Q: What does r2SCAN+rVV10 give for single Mo atom on suspended 1H-MoS₂ monolayer with a nearest opposite-face pair of S vacancies at 4% biaxial tension (activated state for permeation through the membrane)?
A: The sheet distortion energy (E_dist) is 1.89 eV.

Q: What does r2SCAN+rVV10 give for one Mo atom on a free-standing octahedral (1T) SnS₂ monolayer missing one S atom from its upper face (activated state for permeation through the membrane) (remark: the highest hop lies on one face, not in the crossing)?
A: The sheet distortion energy (E_dist) is 2.18 eV.

Q: What does r2SCAN+rVV10 give for Ru adatom on freestanding pristine 1H-WSe₂ monolayer, biaxially stretched by 4% (activated state for permeation through the membrane)?
A: The sheet distortion energy (E_dist) is 2.43 eV.

Q: What does r2SCAN+rVV10 give for lone Sb adatom on a suspended 1H-MoS₂ sheet, one layer thick, with a 21.8° tilt boundary of pentagons and heptagons with S-S bonds (activated state for permeation through the membrane)?
A: The sheet distortion energy (E_dist) is 3.23 eV.

Task: estimate the r2SCAN+rVV10 result for one Ag atom on free-standing monolayer 1T-SnS2 with one S vacancy in the upper face (at the transition state for passing through).
Answer: sheet distortion energy (E_dist) 1.51 eV

Q: What does r2SCAN+rVV10 give for one Hf atom on suspended single-layer 1T-PtS₂ with a closest-spaced pair of V_S, one per face (activated state for permeation through the membrane)?
A: The sheet distortion energy (E_dist) is 5.23 eV.

Q: What does r2SCAN+rVV10 give for one Al atom on free-standing monolayer 1H-WSe2 with O in place of one Se of the upper face (at the transition state for passing through)?
A: The sheet distortion energy (E_dist) is 5.55 eV.

Task: estimate the r2SCAN+rVV10 result for one Ta atom on suspended single-layer 1H-WSe₂ with two vertically aligned Se vacancies, one per face (activated state for permeation through the membrane).
Answer: sheet distortion energy (E_dist) 6.38 eV